Simulation summary

crystal; space group; case; functional; remark; result; expt.
ordered Si0.1Ge0.9; R3m, #160; -; MACE-MPA-0 (machine-learned potential); -; "polycrystalline shear modulus in the Voigt-Reuss-Hill approximation 43.20 GPa; aggregate Young's modulus Y (VRH) 108.7 GPa; elastic constant C11 140.0 GPa; elastic constant C12 46.31 GPa; elastic constant C13 38.09 GPa; elastic constant C33 148.2 GPa"; -
intermetallic Be5Zr; P6/mmm, #191; -; PET-OMAD-S (machine-learned potential); -; "polycrystalline shear modulus in the Voigt-Reuss-Hill approximation 97.88 GPa; aggregate Young's modulus Y (VRH) 228.0 GPa; elastic constant C11 211.0 GPa; elastic constant C12 86.55 GPa; elastic constant C13 40.98 GPa; elastic constant C33 260.0 GPa"; -
manganese iron tin germanide MnFe5Sn2Ge2; Cm, #8; -; MACE-MPA-0 (machine-learned potential); -; "polycrystalline shear modulus in the Voigt-Reuss-Hill approximation 47.03 GPa; aggregate Young's modulus Y (VRH) 118.4 GPa"; -
intermetallic CoAg2Cu2; R3m, #160; -; MACE-MPA-0 (machine-learned potential); -; "polycrystalline shear modulus in the Voigt-Reuss-Hill approximation 40.84 GPa; aggregate Young's modulus Y (VRH) 109.7 GPa; elastic constant C11 198.8 GPa; elastic constant C12 100.0 GPa; elastic constant C13 67.87 GPa; elastic constant C33 187.6 GPa"; -
gallium indium nitride Ga2InN3; P-3m1, #164; -; PBEsol; -; "polycrystalline shear modulus in the Voigt-Reuss-Hill approximation 119.9 GPa; aggregate Young's modulus Y (VRH) 301.9 GPa; elastic constant C11 387.7 GPa; elastic constant C12 140.4 GPa; elastic constant C13 94.17 GPa"; -
rhombohedral antimony selenide; R-3m, #166; -; rev-vdW-DF2; -; "polycrystalline shear modulus in the Voigt-Reuss-Hill approximation 24.32 GPa; aggregate Young's modulus Y (VRH) 60.06 GPa; elastic constant C11 88.40 GPa; elastic constant C12 23.51 GPa; elastic constant C13 23.28 GPa; elastic constant C33 42.84 GPa"; -
intermetallic Pt5Ni3; Cmm2, #35; -; MACE-MPA-0 (machine-learned potential); -; "polycrystalline shear modulus in the Voigt-Reuss-Hill approximation 69.14 GPa; aggregate Young's modulus Y (VRH) 188.5 GPa; Poisson's ratio (Voigt–Reuss–Hill average) 0.363; speed of sound (longitudinal, polycrystalline) 4.367 km s⁻¹; shear sound speed (polycrystalline) 2.022 km s⁻¹; θD^el 280.5 K"; -
intermetallic RuCuAl2; Cmme, #67; -; MACE-MPA-0 (machine-learned potential); -; "polycrystalline shear modulus in the Voigt-Reuss-Hill approximation 60.11 GPa; aggregate Young's modulus Y (VRH) 160.5 GPa"; -
MgCdSn2O6; R3; -; SevenNet-0+D3(BJ) (machine-learned potential); -; "polycrystalline shear modulus in the Voigt-Reuss-Hill approximation 54.19 GPa; aggregate Young's modulus Y (VRH) 144.2 GPa; elastic constant C11 254.2 GPa; elastic constant C12 129.7 GPa; elastic constant C13 91.58 GPa; elastic constant C33 175.3 GPa"; -
silver copper scandium sulfide AgCuSc2S4; I-4, #82; -; PBEsol; -; "polycrystalline shear modulus in the Voigt-Reuss-Hill approximation 9.43 GPa; aggregate Young's modulus Y (VRH) 27.11 GPa; elastic constant C11 78.27 GPa; elastic constant C12 62.85 GPa; elastic constant C13 69.92 GPa"; -
YGa2AlN4; P-42m; -; PBEsol; -; "polycrystalline shear modulus in the Voigt-Reuss-Hill approximation 56.40 GPa; aggregate Young's modulus Y (VRH) 151.7 GPa; elastic constant C11 217.2 GPa; elastic constant C12 140.6 GPa; elastic constant C13 136.6 GPa"; -
Li4GeSiTe6; Cm, #8; -; PET-OMat-S (machine-learned potential); -; "polycrystalline shear modulus in the Voigt-Reuss-Hill approximation 10.65 GPa; aggregate Young's modulus Y (VRH) 27.50 GPa; Poisson's ratio (Voigt–Reuss–Hill average) 0.291; speed of sound (longitudinal, polycrystalline) 3.003 km s⁻¹; shear sound speed (polycrystalline) 1.629 km s⁻¹; θD^el 172.6 K"; -
intermetallic CoAl2; Cmmm, #65; -; SevenNet-0 (machine-learned potential); doubtful: it relaxed to a cell whose proportions differ from the given one's by over 8%; "polycrystalline shear modulus in the Voigt-Reuss-Hill approximation 31.74 GPa; aggregate Young's modulus Y (VRH) 88.74 GPa; Poisson's ratio (Voigt–Reuss–Hill average) 0.398; speed of sound (longitudinal, polycrystalline) 6.196 km s⁻¹; shear sound speed (polycrystalline) 2.550 km s⁻¹; θD^el 367.2 K"; -
WTeO6; P4mm, #99; -; PBE; -; "polycrystalline shear modulus in the Voigt-Reuss-Hill approximation 112.4 GPa; aggregate Young's modulus Y (VRH) 278.6 GPa; elastic constant C11 346.9 GPa; elastic constant C12 199.0 GPa; elastic constant C13 45.40 GPa"; -
iron tin lead silicide Fe6SnPb2Si3; P3m1, #156; -; PET-OMat-S (machine-learned potential); -; "polycrystalline shear modulus in the Voigt-Reuss-Hill approximation 53.76 GPa; aggregate Young's modulus Y (VRH) 138.5 GPa; elastic constant C11 187.1 GPa; elastic constant C12 93.53 GPa; elastic constant C13 51.99 GPa; elastic constant C33 210.9 GPa"; -
intermetallic IrCu2; P-3m1, #164; -; PET-OMat-S (machine-learned potential); -; "polycrystalline shear modulus in the Voigt-Reuss-Hill approximation 82.93 GPa; aggregate Young's modulus Y (VRH) 218.9 GPa; elastic constant C11 371.1 GPa; elastic constant C12 158.9 GPa; elastic constant C13 114.5 GPa; elastic constant C33 317.8 GPa"; -
Cd3Hg2S2Se3; R3m, #160; -; Stillinger-Weber (force field); -; "polycrystalline shear modulus in the Voigt-Reuss-Hill approximation 28.48 GPa; aggregate Young's modulus Y (VRH) 73.30 GPa; elastic constant C11 98.75 GPa; elastic constant C12 38.12 GPa; elastic constant C13 35.20 GPa; elastic constant C33 101.8 GPa"; -
MoSSe; P-3m1, #164; -; PET-MAD-S 1.6+D3(BJ) (machine-learned potential); -; "polycrystalline shear modulus in the Voigt-Reuss-Hill approximation 30.34 GPa; aggregate Young's modulus Y (VRH) 74.20 GPa; elastic constant C11 184.4 GPa; elastic constant C12 38.42 GPa; elastic constant C13 3.58 GPa; elastic constant C33 44.32 GPa"; -
LuAuSSe; R3m, #160; -; SevenNet-l3i5 (machine-learned potential); -; "polycrystalline shear modulus in the Voigt-Reuss-Hill approximation 7.35 GPa; aggregate Young's modulus Y (VRH) 20.21 GPa; elastic constant C11 77.90 GPa; elastic constant C12 51.62 GPa; elastic constant C13 5.03 GPa; elastic constant C33 25.01 GPa"; -
magnesium oxide (MgO); Pm-3n, #223; -; PET-MAD-S 1.6 (machine-learned potential); -; "polycrystalline shear modulus in the Voigt-Reuss-Hill approximation 33.92 GPa; aggregate Young's modulus Y (VRH) 91.37 GPa; energy relative to the rock-salt phase 206.6 meV atom⁻¹"; "MgO (Fm-3m): shear modulus = 128 GPa (recommended reference value G0, fully dense); MgO (cubic, Fm-3m): Young's modulus = 320 GPa"
aluminum sulfide (Al2S3); R-3c, #167; -; PET-OMat-S (machine-learned potential); -; "polycrystalline shear modulus in the Voigt-Reuss-Hill approximation 51.16 GPa; aggregate Young's modulus Y (VRH) 130.3 GPa; elastic constant C11 172.6 GPa; elastic constant C12 63.78 GPa; elastic constant C13 54.75 GPa; elastic constant C33 172.2 GPa"; -
Sn2SSe; R-3m; -; PET-OMat-S (machine-learned potential); -; "polycrystalline shear modulus in the Voigt-Reuss-Hill approximation 22.80 GPa; aggregate Young's modulus Y (VRH) 59.47 GPa; elastic constant C11 81.14 GPa; elastic constant C12 29.09 GPa; elastic constant C13 42.53 GPa; elastic constant C33 64.39 GPa"; -
Cs3ClBr2; P-6m2, #187; -; PBE; -; "polycrystalline shear modulus in the Voigt-Reuss-Hill approximation 4.92 GPa; aggregate Young's modulus Y (VRH) 12.79 GPa; elastic constant C11 15.17 GPa; elastic constant C12 8.28 GPa; elastic constant C13 6.86 GPa"; -
ordered GaP0.2As0.8; R3m, #160; -; GFN1-xTB (tight binding); -; "polycrystalline shear modulus in the Voigt-Reuss-Hill approximation 31.30 GPa; aggregate Young's modulus Y (VRH) 79.75 GPa; elastic constant C11 105.5 GPa; elastic constant C12 38.45 GPa; elastic constant C13 32.22 GPa; elastic constant C33 112.2 GPa"; -
lanthanum scandium nitride LaSc2N3; P-3m1, #164; at the lattice parameters of YSc2N3; MACE-MPA-0 (machine-learned potential); -; "polycrystalline shear modulus in the Voigt-Reuss-Hill approximation 117.1 GPa; aggregate Young's modulus Y (VRH) 296.9 GPa; elastic constant C11 344.8 GPa; elastic constant C12 123.8 GPa; elastic constant C13 153.8 GPa; elastic constant C33 368.6 GPa"; -
iron (Fe); Fm-3m, #225; -; SevenNet-l3i5 (machine-learned potential); -; "polycrystalline shear modulus in the Voigt-Reuss-Hill approximation 68.88 GPa; aggregate Young's modulus Y (VRH) 174.2 GPa; elastic constant C11 139.8 GPa; elastic constant C12 114.9 GPa; elastic constant C44 174.4 GPa; Poisson's ratio (Voigt–Reuss–Hill average) 0.264"; "Fe (Im-3m): shear modulus = 81.6 GPa (293 K, soft), Poisson's ratio = 0.291 (isotropic-solid value); Fe (ferrite (bcc), Im-3m): Young's modulus = 211 GPa (293 K, dynamic technique)"
indium nitride (InN); F-43m, #216; -; PET-OMat-S (machine-learned potential); -; "polycrystalline shear modulus in the Voigt-Reuss-Hill approximation 55.32 GPa; aggregate Young's modulus Y (VRH) 143.8 GPa; energy relative to wurtzite 5.49 meV atom⁻¹; Poisson's ratio (Voigt–Reuss–Hill average) 0.300; empirically estimated Vickers hardness 8.354 GPa; speed of sound (longitudinal, polycrystalline) 5.400 km s⁻¹"; InN (wurtzite, P63mc): Knoop hardness = 1140 kgf/mm², or 11.18 GPa
strontium gold sulfide SrAu2S4; I41/a, #88; -; SevenNet-0 (machine-learned potential); -; "polycrystalline shear modulus in the Voigt-Reuss-Hill approximation 10.63 GPa; aggregate Young's modulus Y (VRH) 29.78 GPa; elastic constant C11 58.16 GPa; elastic constant C12 33.73 GPa; elastic constant C13 47.90 GPa; elastic constant C33 111.4 GPa"; -
calcium lead fluoride CaPbF4; R-3m, #166; -; SevenNet-l3i5 (machine-learned potential); -; "polycrystalline shear modulus in the Voigt-Reuss-Hill approximation 28.57 GPa; aggregate Young's modulus Y (VRH) 75.33 GPa; elastic constant C11 98.58 GPa; elastic constant C12 49.84 GPa; elastic constant C13 53.53 GPa; elastic constant C33 113.6 GPa"; -
double perovskite InAgCs2F6; Fm-3m, #225; -; MACE-MPA-0 (machine-learned potential); -; "polycrystalline shear modulus in the Voigt-Reuss-Hill approximation 8.85 GPa; aggregate Young's modulus Y (VRH) 24.52 GPa; elastic constant C11 43.70 GPa; elastic constant C12 31.20 GPa; elastic constant C44 11.18 GPa; Poisson's ratio (Voigt–Reuss–Hill average) 0.385"; -
intermetallic Fe4Co3Ni; Cmmm, #65; -; EAM (force field); -; "polycrystalline shear modulus in the Voigt-Reuss-Hill approximation 61.27 GPa; aggregate Young's modulus Y (VRH) 164.3 GPa"; -
ordered SnS1.75Se0.25; R3m, #160; -; PET-MAD-S 1.6 (machine-learned potential); -; "polycrystalline shear modulus in the Voigt-Reuss-Hill approximation 27.69 GPa; aggregate Young's modulus Y (VRH) 69.15 GPa; elastic constant C11 86.40 GPa; elastic constant C12 26.76 GPa; elastic constant C13 22.39 GPa; elastic constant C33 96.86 GPa"; -